First-principles data

We ran r2SCAN+rVV10 with HSE06 band edges on a Fm$\bar{3}$m NaBr(100)/F$\bar{4}$3m AlSb(100) heterostructure, fit 2 and found that its valence offset (film less substrate) is -2.63 eV and its conduction offset (film less substrate) is 1.15 eV. We ran r2SCAN+rVV10 with HSE06 band edges on an I$\bar{4}$2d ZnSnP$_{2}$(101)/P6$_{3}$/mmc WSe$_{2}$(0001) heterostructure and found that its valence offset (film less substrate) is -0.264 eV and its conduction offset (film less substrate) is 0.0371 eV. We ran r2SCAN+rVV10 with HSE06 band edges on a R$\bar{3}$c LaAlO$_{3}$(0001)/P4$_{2}$/mnm MgF$_{2}$(101) heterostructure and found that its valence offset (film less substrate) is 2.89 eV and its conduction offset (film less substrate) is -1.50 eV. When F-43m ZnS(110) on I-42d CuInS2(110) is calculated with r2SCAN+rVV10 with HSE06 band edges, the valence offset (film less substrate) is -0.965 eV and the conduction offset (film less substrate) is 1.25 eV. We ran r2SCAN+rVV10 with HSE06 band edges on a R$\bar{3}$c Al$_{2}$O$_{3}$(01$\bar{1}$2)/R$\bar{3}$m B(01$\bar{1}$2) heterostructure and found that its valence offset (film less substrate) is -4.79 eV and its conduction offset (film less substrate) is 1.35 eV. We ran r2SCAN+rVV10 with HSE06 band edges on C2/c LaNbO4(110) on P63mc CdS(11-20) and found that its valence offset (film less substrate) is -0.360 eV and its conduction offset (film less substrate) is 2.71 eV. When a P4$_{2}$/nmc HfO$_{2}$(001)/F$\bar{4}$3m CdSe(110) heterostructure, fit 2 is calculated with r2SCAN+rVV10 with HSE06 band edges, the valence offset (film less substrate) is -2.55 eV and the conduction offset (film less substrate) is 2.37 eV. We ran r2SCAN+rVV10 with HSE06 band edges on a R$\bar{3}$m RbPrSe$_{2}$(0001)/F$\bar{4}$3m InP(111)A heterostructure, fit 2 (remark: 4f levels left out) and found that its valence offset (film less substrate) is 1.20 eV and its conduction offset (film less substrate) is 2.33 eV. We ran r2SCAN+rVV10 with HSE06 band edges on a P4$_{2}$/nmc ZrO$_{2}$(001)/P$\bar{4}$m2 InGaAs$_{2}$(001) [zincblende (100)] heterostructure, fit 2 and found that its valence offset (film less substrate) is -4.25 eV and its conduction offset (film less substrate) is 0.880 eV. When R-3m NaLuS2(10-14) on I-42d CuAlS2(110) is calculated with r2SCAN+rVV10 with HSE06 band edges, the valence offset (film less substrate) is -1.14 eV and the conduction offset (film less substrate) is -1.02 eV. When a F$\bar{4}$3m CuBr(110)/P6$_{3}$/mmc MoS$_{2}$(0001) heterostructure is calculated with r2SCAN+rVV10 with HSE06 band edges, the valence offset (film less substrate) is 0.205 eV and the conduction offset (film less substrate) is 0.946 eV. We ran r2SCAN+rVV10 with HSE06 band edges on a Pnma NdRhO$_{3}$(100)/I$\bar{4}$2d CuInS$_{2}$(110) heterostructure (remark: 4f levels left out) and found that its valence offset (film less substrate) is -0.213 eV and its conduction offset (film less substrate) is 0.861 eV. We ran r2SCAN+rVV10 with HSE06 band edges on a Pnnm CaBr$_{2}$(110)/R$\bar{3}$c Al$_{2}$O$_{3}$(11$\bar{2}$3) heterostructure and found that its valence offset (film less substrate) is 0.898 eV and its conduction offset (film less substrate) is -1.41 eV. When a F$\bar{4}$3m BP(110)/I4/mmm Ba$_{2}$PbO$_{4}$(110) heterostructure, fit 2 is calculated with r2SCAN+rVV10 with HSE06 band edges, the valence offset (film less substrate) is 1.12 eV and the conduction offset (film less substrate) is 0.662 eV. When an I$\bar{4}$2d MgGeP$_{2}$(100)/P$\bar{3}$m1 Mg$_{3}$Nb$_{6}$O$_{11}$(0001) heterostructure is calculated with r2SCAN+rVV10 with HSE06 band edges, the valence offset (film less substrate) is -0.330 eV and the conduction offset (film less substrate) is 0.574 eV. We ran r2SCAN+rVV10 with HSE06 band edges on Fd-3m Ge(100) on Fm-3m CaS(100) and found that its valence offset (film less substrate) is 2.63 eV and its conduction offset (film less substrate) is -0.0942 eV. When a Cmce KO(010)/Fm$\bar{3}$m KBr(100) heterostructure is calculated with r2SCAN+rVV10 with HSE06 band edges, the valence offset (film less substrate) is 2.10 eV and the conduction offset (film less substrate) is 0.821 eV. When a F$\bar{4}$3m AlSb(110)/F$\bar{4}$3m ScPtSb(110) heterostructure, fit 2 is calculated with r2SCAN+rVV10 with HSE06 band edges, the valence offset (film less substrate) is -0.966 eV and the conduction offset (film less substrate) is -0.189 eV. When a P6$_{3}$mc CdSe(0001)A/Fm$\bar{3}$m Mg$_{2}$Ge(111) heterostructure is calculated with r2SCAN+rVV10 with HSE06 band edges, the valence offset (film less substrate) is -1.35 eV and the conduction offset (film less substrate) is -0.314 eV. When a P2$_{1}$/c LaTaO$_{4}$(001)/P6$_{3}$/m Si$_{3}$N$_{4}$(10$\bar{1}$0) heterostructure, fit 2 is calculated with r2SCAN+rVV10 with HSE06 band edges, the valence offset (film less substrate) is -3.01 eV and the conduction offset (film less substrate) is -3.81 eV. We ran r2SCAN+rVV10 with HSE06 band edges on a Pnma BaCO$_{3}$(001)/P6$_{3}$/mmc MoTe$_{2}$(0001) heterostructure and found that its valence offset (film less substrate) is -0.699 eV and its conduction offset (film less substrate) is 4.36 eV. When a Fm$\bar{3}$m CaTe(100)/P2$_{1}$2$_{1}$2$_{1}$ KAs(001) heterostructure is calculated with r2SCAN+rVV10 with HSE06 band edges, the valence offset (film less substrate) is -1.06 eV and the conduction offset (film less substrate) is -0.380 eV. When a R3m MoS$_{2}$(0001)/P6$_{3}$/mmc WSe$_{2}$(0001) heterostructure, fit 2 is calculated with r2SCAN+rVV10 with HSE06 band edges, the valence offset (film less substrate) is -0.546 eV and the conduction offset (film less substrate) is -0.551 eV. Measurements on the interface of WSe2 with MoS2 find a valence band offset of 0.83 eV (in size, atomically thin van der Waals heterostructure, micro-beam XPS and STM/STS) and a conduction band offset of 0.76 eV (WSe2's edge is the higher, stacked monolayer heterobilayer). We ran r2SCAN+rVV10 with HSE06 band edges on Fm-3m Mg2Si(111) on Cmcm La3TaO7(110) and found that its valence offset (film less substrate) is 3.41 eV and its conduction offset (film less substrate) is -0.982 eV. When Fd-3m La2Zr2O7(110) on I-42d CuAlS2(110) is calculated with r2SCAN+rVV10 with HSE06 band edges, the valence offset (film less substrate) is -1.54 eV and the conduction offset (film less substrate) is 0.867 eV. When a Pnma BaBr$_{2}$(001)/R$\bar{3}$c Al$_{2}$O$_{3}$(11$\bar{2}$3) heterostructure, fit 4 is calculated with r2SCAN+rVV10 with HSE06 band edges, the valence offset (film less substrate) is 0.997 eV and the conduction offset (film less substrate) is -2.01 eV. We ran r2SCAN+rVV10 with HSE06 band edges on a R$\bar{3}$m SrNiF$_{6}$(11$\bar{2}$0)/P4$_{2}$/mnm TiO$_{2}$(100) heterostructure and found that its valence offset (film less substrate) is -2.65 eV and its conduction offset (film less substrate) is -2.19 eV. When a Pbam PbZrO$_{3}$(001)/Amm2 BaTiO$_{3}$(010) heterostructure is calculated with r2SCAN+rVV10 with HSE06 band edges, the valence offset (film less substrate) is 1.91 eV and the conduction offset (film less substrate) is 1.93 eV. When a P2/c MgWO$_{4}$(110)/Pm$\bar{3}$m BaSnO$_{3}$(110) heterostructure, fit 2 is calculated with r2SCAN+rVV10 with HSE06 band edges, the valence offset (film less substrate) is -0.485 eV and the conduction offset (film less substrate) is 1.74 eV. When a P4/nmm SnO(001)/Ibam SiSe$_{2}$(010) heterostructure is calculated with r2SCAN+rVV10 with HSE06 band edges, the valence offset (film less substrate) is 1.88 eV and the conduction offset (film less substrate) is -0.537 eV. We ran r2SCAN+rVV10 with HSE06 band edges on a Pnma Sr$_{3}$SiO(010)/P$\bar{1}$ HfZrO$_{4}$(001) [baddeleyite (001)] heterostructure, fit 2 and found that its valence offset (film less substrate) is 4.53 eV and its conduction offset (film less substrate) is -0.159 eV. When Fm-3m MgSe(100) on R-3m Sb2Te3(0001) is calculated with r2SCAN+rVV10 with HSE06 band edges, the valence offset (film less substrate) is -0.718 eV and the conduction offset (film less substrate) is 1.61 eV.